Simulation summary

With HSE06, we obtain for SnSi7 [P-4m2] (-0.5% biaxial strain in the (001) plane) a calculated Eg of 0.88 eV. Calculations on Ni3WB4 [Cm] with r²SCAN yield a calculated Eg of 0.00 eV. Calculations on Fe4Al3GaGe4 [I4mm] with AM05 yield a calculated Eg of 0.00 eV. Calculations on KNa2LaI6 [R3] (ε_biax = +0.5% in the (0001) plane) with r²SCAN yield a calculated Eg of 3.56 eV. Calculations on In2Ga2SeS2Te [Cm] with HSE06+D3(BJ) yield a calculated Eg of 1.43 eV. Calculations on AgIn2BiS2 [I-4m2] with TASK yield a calculated Eg of 0.00 eV. Calculations on Nb4VCrC2N4 [Cm] ((100) plane strained biaxially by +3%, remaining dimensions unchanged) with HSE06 yield a calculated Eg of 0.00 eV. Calculations on Sr2MgBi2 [Cmc21] with HSE06 yield a calculated Eg of 0.98 eV. With HISS, we obtain for La5ScIn2N2 [I4/mmm] a calculated Eg of 0.00 eV. With rev-vdW-DF2, we obtain for Cs2NaIrCl6 [Fm-3m] (uniaxial [110] strain of -0.8%) a calculated Eg of 1.38 eV. With HSE06, we obtain for BeCd4S5 [I-4] (at 2 GPa) a calculated Eg of 2.68 eV. Experiment gives HgS (P3221) a band gap of 2.0 eV (hexagonal, 300 K). With vdW-DF-C09, we obtain for cinnabar (HgS) a calculated Eg of 0.61 eV. With PBEsol, we obtain for TiTaMnNi [F-43m] (ε_biax = +1% in the (001) plane) a calculated Eg of 0.00 eV. With BEEF-vdW, we obtain for SrYAgSe3 [Cmcm] a calculated Eg of 1.60 eV. With PBEsol+DMFT, we obtain for VPtSSe3 [Pm] a calculated Eg of 0.00 eV. Calculations on BaCdIn3 [I-4m2] with HISS yield a calculated Eg of 0.00 eV.